BaAgCuSb2 (space group P4/nmm, tetragonal) was studied in LDA, where its density of states within about 0.4 eV of the Fermi level equals 0.339 states/eV per atom.

Substitutional zirconium on the niobium site (ZrNb) in Nb2Ge (space group I4/mcm, tetragonal) (1/16 substitution) was studied in rev-vdW-DF2, where its density of states within about 0.4 eV of the Fermi level equals 0.719 states/eV per atom.

Neutral aluminum on the yttrium site (AlY) in Y3RhAl3Sn2 (space group P31m, trigonal) (27-site supercell) was studied in HSE06, where its density of states within about 0.4 eV of the Fermi level equals 0.290 states/eV per atom.

A neutral Ir interstitial in Ir2Cu3Al5 (space group C2/m) (30-atom cell) was studied in HSE06, where its density of states within about 0.4 eV of the Fermi level equals 0.264 states/eV per atom.